Calculated properties

La<sub>4</sub>Rh<sub>3</sub> contact on In<sub>2</sub>AsP(110)
functional: r²SCAN with HSE06 band edges
remark: this method failed its lab check
n-type SBH: 0.06 eV
p-type SBH: 0.70 eV

F-43m ScNiSb(110)/P6<sub>3</sub>/m Si<sub>3</sub>N<sub>4</sub>(11-20) heterostructure
functional: r²SCAN+rVV10 with HSE06 band edges
valence band lineup (film measured from the substrate): 2.45 eV
conduction band lineup (film measured from the substrate): -2.98 eV

P6<sub>3</sub>/mmc SrIn<sub>2</sub>P<sub>2</sub>(0001)/P-3m1 SrMg<sub>2</sub>N<sub>2</sub>(0001) heterostructure
functional: r²SCAN+rVV10 with HSE06 band edges
valence band lineup (film measured from the substrate): 1.03 eV
conduction band lineup (film measured from the substrate): -0.91 eV

Pb(111) on SrVO3(110) (cubic perovskite structure)
functional: r²SCAN+rVV10
W<sub>sep</sub>: 0.51 J/m^2
work of adhesion W<sub>ad</sub> (at most 2γ_metal): 0.51 J/m^2
equilibrium wetting angle θ<sub>eq</sub>: 85 °
interfacial spacing d: 2.43 Å

Fd-3m MgAl2O4(100) on Pm-3m RuAl(100)
functional: r²SCAN+rVV10
remark: this method missed its lab check
film's through-thickness static dielectric constant κ: 7.96

GaN with a P<sub>0.6</sub>Al<sub>0.4</sub>O<sub>2.1</sub> overlayer
functional: r²SCAN
remark: a learned potential made the glass
gate insulator density ρ<sub>ins</sub>: 2.137 g cm⁻³
electronic dielectric constant of the gate insulator: 2.066

Pca2<sub>1</sub> ZrO<sub>2</sub>(100) on a P4<sub>2</sub>/mnm MoO<sub>2</sub>(001) substrate
functional: r²SCAN+rVV10
remark: this method missed its lab check
film's through-thickness static dielectric constant κ: 21.0

interstitial hydrogen segregated at the NiSi(100)/Si(111) interface, 1.3 × 10¹⁴ atoms per square centimeter
functional: HSE06
remark: the contact is strongly strained; an idealized interface; the same calculation in r2SCAN failed its lab check
E<sub>seg</sub> (from bulk Si): -1.44 eV
segregation energy E<sub>seg</sub> from the NiSi interior: -0.56 eV
partitioning energy (bulk NiSi minus bulk Si): -0.88 eV

junction between In<sub>0.1875</sub>Ga<sub>0.8125</sub>As<sub>0.875</sub>Sb<sub>0.125</sub> and In<sub>x</sub>Ga<sub>1−x</sub>As (x = 0.25) on a (001) AlP<sub>0.5625</sub>Sb<sub>0.4375</sub> substrate
functional: HSE06 + SOC
conduction band lineup (second layer measured from the first layer): -0.065 eV
valence band lineup (first layer measured from the second layer): 0.140 eV
calculated E<sub>g</sub>(first layer): 0.788 eV
calculated E<sub>g</sub>(second layer): 0.863 eV

I41/amd ZrSiO4(100) on Fm-3m TaC(100)
functional: r²SCAN+rVV10
remark: an idealized interface; this method failed its lab check
clamped-ion interfacial 1/C: -2.8 m²/F
clamped-ion equivalent oxide thickness change ΔEOT: -1.0 Å

Pm-3m CsHgF<sub>3</sub>(110) on a F-43m ZnS(110) substrate
functional: r²SCAN+rVV10
W<sub>sep</sub>: 0.93 J/m^2
smallest cross-interface atomic separation: 1.92 Å
interface dipole (ID): -0.74 eV

crystalline TiAlC<sub>2</sub> in contact with ZrO<sub>2</sub>
functional: r²SCAN
remark: a learned potential made the glass; this method failed its lab check
EWF: 3.788 eV

R-3m Sr<sub>3</sub>V<sub>2</sub>O<sub>8</sub>(01-12) on a Fm-3m KCl(110) substrate
functional: r²SCAN+rVV10
W<sub>sep</sub>: 0.52 J/m^2
smallest cross-interface atomic separation: 2.62 Å
interface dipole (ID): -0.17 eV

C_N at the TiN(111)/GaN(10-10) interface, 3.03 × 10¹⁴ atoms per square centimeter
functional: HSE06
remark: the contact is strongly strained; a lone dopant may differ; an idealized interface; the same calculation in r2SCAN failed its lab check on Si and Ge
energy difference ΔE (N site in the bulk-like region of GaN minus main interfacial site): 1.82 eV
energy to move the dopant from the main interface site to the N site in the third atomic layer of GaN: 1.11 eV
energy to move the dopant from the main interface site to the N site in the third atomic layer of TiN: 0.00 eV
energy difference ΔE (N site in the bulk-like region of TiN minus main interfacial site): -0.72 eV

monolayer ZrS3 on Ru(0001)
functional: r²SCAN+rVV10
remark: the sheet didn't stay whole
work per unit area to rigidly separate the interface: 2.798 J/m^2
height of the monolayer above the substrate surface: 1.999 Å
WF of the contact: 5.136 eV
vacuum level with the sheet relative to that without it: -0.186 eV

R-3m Sb(0001) on an I4/mcm TlInSe<sub>2</sub>(110) substrate
functional: r²SCAN+rVV10
smallest cross-interface atomic separation: 3.41 Å
interface dipole (ID): 0.36 eV